DFT results

CH3CHOH adsorbed on Ru(0001) precovered with 1.3 dmpd per nm², 1.59 nm² cell, dmpd: 2,4-dimethylpentadienyl by rev-vdW-DF2 => shortest adsorbate-to-substrate C–Ru bond distance 2.14 Å, shortest adsorbate-to-substrate H–Ru bond distance 1.94 Å, shortest adsorbate-to-substrate O–Ru bond distance 2.26 Å, max. C-H bond length (adsorbate) 1.16 Å, intramolecular C–C bond length of the adsorbed species 1.52 Å, intramolecular C–O bond length of the adsorbed species 1.49 Å